First-principles data

Formula & Symmetry & Case & Method & Remark & Result \\
\hline
triclinic C$_{10}$H$_8$ClMnN$_3$O$_2$ & P-1, No. 2 & - & r²SCAN + SOC & - & orbital moments (spins along [0.67 −0.31 1], Mn) 0.003 μB; orbital moments (spins along [1 0.16 −0.35], Mn) 0.002 μB \\
In(101) on LiAlO2(100) (γ-LiAlO2 structure) & - & - & r²SCAN+rVV10 with HSE06 band edges & - & electron barrier 2.54 eV \\
trigonal BaMnTeO$_6$ & P312, No. 149 & - & r²SCAN + SOC & - & orbital moments (spins along [0.06 0 1], Mn) -0.015 μB; orbital moments (spins along [1 0 −0.04], Mn) -0.016 μB \\
Bi7IrBr12 & R-3m & - & r²SCAN+rVV10 & - & field gradient Vzz (Ir) -0.70 ×10²¹ V/m²; field gradient's asymmetry (Ir) 0.00; quadrupole coupling size (Ir) 13.9 MHz; highest NQR line (Ir) 6.95 MHz \\
monoclinic KHC$_3$O$_2$ & P2$_1$/c, No. 14 & 300 K & DFT-r2SCAN & - & heat capacity weighted anharmonic linewidth percent of frequency 3.3 \\
cubic Ti$_6$GaSn intermetallic & Pm-3, No. 200 & - & DFT-r2SCAN & - & Curie Weiss temperature -6.9 K \\
monoclinic Y$_4$CSe & C2/c, No. 15 & - & DFT-r2SCAN & - & field gradient Vzz (C) -0.41 ×10²¹ V/m²; field gradient's asymmetry (C) 0.25; field gradient Vzz (Se) -1.98 ×10²¹ V/m²; field gradient's asymmetry (Se) 0.96 \\
Fe₂Co₂NiIrAl₂ & P4̄m2 & - & DFT-r2SCAN & - & field gradient Vzz (Ir) -3.53 ×10²¹ V/m²; field gradient's asymmetry (Ir) 0.00; quadrupole coupling size (Ir) 69.6 MHz; highest NQR line (Ir) 34.8 MHz \\
rhombohedral ZrTa$_3$Fe$_8$ intermetallic & R3m, No. 160 & - & r²SCAN + SOC & - & orbital moments (spins along c, Zr) -0.031 μB; orbital moments (spins along a, Zr) -0.031 μB \\
rhombohedral vanadium iron aluminum silicide VFe$_4$AlSi$_2$ & R-3m, No. 166 & - & HSE06 + SOC & - & undoped Seebeck coefficient (a, 900 K) 568 μV/K; undoped Seebeck coefficient (c, 900 K) 514 μV/K \\
monoclinic Ba$_4$Ag$_3$Au intermetallic & Pm, No. 6 & - & DFT-r2SCAN & - & field gradient Vzz (Au) 13.3 ×10²¹ V/m²; field gradient's asymmetry (Au) 0.43; quadrupole coupling size (Au) 176 MHz; highest NQR line (Au) 90.7 MHz \\
tetragonal LaAuAsO & P4/nmm, No. 129 & - & DFT-r2SCAN & - & quadrupole coupling size (Au) 29.7 MHz; highest NQR line (Au) 14.9 MHz \\
tetragonal calcium bismuth phosphide Ca$_5$BiP$_2$ & I4/mcm, No. 140 & - & r²SCAN+rVV10 & - & hole mass (in the ab plane) 2.4 m_e; hole mass (along c) 0.84 m_e \\
SrBiS2F & P4/nmm & - & HSE06 + SOC & - & undoped Seebeck coefficient (a, 300 K) -282 μV/K \\
monoclinic SnPO$_3$F (tin(II) monofluorophosphate) & P2$_1$/c, No. 14 & N$_{O}$ center, Wyckoff position 4e (0.31, 0.19, 0.54), at the chemical potential limit most favorable to the defect & r²SCAN+rVV10 with HSE06 band edges & - & formation energy with Fermi level in mid gap 1.10 eV \\
tetragonal Sr$_4$ZnIn intermetallic & P4/mmm, No. 123 & - & DFT-r2SCAN & - & states at Fermi level 0.54 per eV per atom; unenhanced Sommerfeld coefficient 7.62 mJ/(mol K²) \\
Ta-terminated ditantalum boride (001) covered by titanium nitride (001) & - & - & r²SCAN+rVV10 & - & work of adhesion (at most twice the metal's surface energy) 3.17 J/m² \\
Ti2PdAl & P4/mmm & - & DFT-r2SCAN & - & Neel temperature 146 K; Curie Weiss temperature 250 K \\
tetragonal WPdAu intermetallic & P4/nmm, No. 129 & recoil-free γ-ray resonance absorption by gold-197 & DFT-r2SCAN & - & quadrupole splitting (Au) 0.85 mm/s; field gradient Vzz (Au) 8.00 ×10²¹ V/m²; field gradient's asymmetry (Au) 0.00 \\
Sr3GaN3 & P63/m & Gd on Sr's site, in the growth that favours it most & r²SCAN with HSE06 band edges & further charges may be stable & formation energy with Fermi level at valence band top (charge +1) -0.86 eV; formation energy with Fermi level at valence band top (charge 0) 0.55 eV \\
CaO (calcium oxide) & - & Co$_{Ca}$ center & r²SCAN with HSE06 band edges & - & unpaired electrons (charge +3) 2 \\
cubic Gd$_4$MgIr intermetallic & F-43m, No. 216 & - & DFT-r2SCAN & - & field gradient Vzz (Ir) 25.6 ×10²¹ V/m²; field gradient's asymmetry (Ir) 0.21 \\
triclinic ordered Ba$_{0.5}$Ca$_{0.5}$O$_2$ & P-1, No. 2 & hole transport & HSE06 + SOC & - & Seebeck coefficient at 300 K (doping 1e+18 per cm³) 734 μV/K; Seebeck coefficient at 300 K (doping 1e+19 per cm³) 536 μV/K; Seebeck coefficient at 300 K (doping 1e+20 per cm³) 341 μV/K; Seebeck coefficient at 300 K (doping 1e+21 per cm³) 164 μV/K \\
trigonal rubidium yttrium scandium bromide RbYScBr$_6$ & P-31c, No. 163 & - & r²SCAN+rVV10 & - & mean Bader charge (Rb) 0.87 e; mean Bader charge (Y) 2.06 e; mean Bader charge (Sc) 1.59 e; mean Bader charge (Br) -0.75 e \\